Formula  Space group  Case  Method  Remark  Result  measured
CsRb2KS2  P-4m2  +1.2% uniaxial strain along [100]  DFT-HSE06  -  computed lowest direct bandgap 2.914 eV  -
LiGeP  R3m  -  DFT-r2SCAN  -  lattice contribution to the c-axis thermal conductivity at room temperature 1.478 W m-1 K-1  -
GeSi5  P3m1  -  LDA+SOC  -  computed bandgap 0.40 eV  -
FeCd2Ag  P4/mmm  +3% biaxial strain in the (001) plane  HSE12s  doubtful; without LO-TO splitting  highest Γ-point phonon frequency 161 cm-1  -
NbPdPt  I4mm  -  PET-OMat-S (machine-learned potential)  -  ΔHf -0.55 eV/atom  -
In3GaAsBi3  R3m  -  PET-OMat-S (machine-learned potential)  -  second-order elastic constant C44 12.50 GPa; ν (Hill average) 0.310; speed of sound (longitudinal, polycrystalline) 2.863 km s⁻¹; polycrystalline shear wave velocity 1.503 km s⁻¹; Debye temperature from elastic wave velocities 151.6 K  -
HgCd3SeTe3  P3m1  -  DFT-HSE06  -  ΔHf -0.55 eV/atom  -
Ca2Zn3CdSe2Te4  C2  -  DFT-PBEsol  -  frequency of the lowest Γ-point optical mode (negative values denote imaginary frequencies) 28.41 cm-1  -
Sr2AuN  R3m  -  DFT-PBEsol  -  frequency of the lowest Γ-point optical mode (negative values denote imaginary frequencies) 63.35 cm-1  -
B2 CoFe  -  +2.4% biaxial strain in the (110) plane, other dimensions held  r2SCAN-L  -  D(E) averaged from about 0.2 eV below to about 0.2 eV above EF 0.646 states/eV per atom; average Fermi velocity 4.266 10⁵ m/s; spin polarisation near the Fermi level -54.59 %; largest atomic spin magnetic moment 2.916 μ_B; energy relative to the unstrained structure 14.35 meV per atom; average in-plane stress (σxx + σyy)/2 (tensile > 0) 9.610 GPa  unstrained CoFe (Pm-3m): ordered moment 2.8 μB (for Fe, ordered alloy, approximate, neutron diffraction and magnetization)
Ga2Al2PSb3  R3m  -  DFT-r2SCAN  -  D(E) averaged from about 0.2 eV below to about 0.2 eV above EF 0.031 states/eV per atom  -
Hf2PtSe3STe2  Cm  +3% biaxial strain in the (001) plane  rVV10  without LO-TO splitting  highest Γ-point phonon frequency 329 cm-1  -
diindium pentatelluride  I4/m  -1.5% biaxial strain in the (001) plane  DFT-HSE06  -  frequency of the lowest Γ-point optical mode (negative values denote imaginary frequencies) 45.19 cm-1  -
Ba2BiTaO6  R-3  +1% biaxial strain in the (10-10) plane  DFT-PBEsol  -  frequency of the lowest Γ-point optical mode (negative values denote imaginary frequencies) 60.23 cm-1; ⟨ε∞⟩ 5.689; directionally averaged long-wavelength refractive index 2.385  -
Ca2C3  C2/m  -  DFT-r2SCAN  doubtful  me* 0.55 m_0  -
IrIn6  P4/mmm  at 4 GPa  MACE-MPA-0 (machine-learned potential)  -  volume 23.1 A^3/atom  -